First-principles data

Al2PtCo [P4/mmm, No. 123], (110) face, 8.5 Å film | PBE | γ_surf 1.40 J m⁻²
Ga2AlP2As [P3m1] | r2SCAN | lattice parameter a 3.910 Å | cell parameter along the c axis 9.572 Å
delafossite InCuO2, (10-10) face, 4.8 Å film | PET-OMAD-S (machine-learned potential) | γ_surf 1.45 J m⁻²
wurtzite AlP [P63mc, No. 186], (10-10) face, 13.4 Å film | PBEsol | conduction band minimum below the vacuum level 4.04 eV
NiTiGe2 [Pmn21, No. 31], (100) face, 5.8 Å film | PBEsol | density of states N(E) averaged over approximately EF ± 0.2 eV 0.787 states/eV per atom
Ir2MgSi [Fm-3m, No. 225], (110) face, 4.2 Å film | r2SCAN | work function 4.43 eV
TiBaO3 [Cmm2, No. 35], N(O) center (6-fold site), under +2.4% of biaxial strain in the (110) plane, 1 in 18 | HSE03 (remark: doubtful) | calculated widest gap in the density of states around EF 2.124 eV; vs expt.: TiBaO3 (perovskite): band gap 3.2 eV (approximate, undoped)
bcc K, (111) face, 21.4 Å film | PBE | density of states N(E) averaged over approximately EF ± 0.2 eV 0.872 states/eV per atom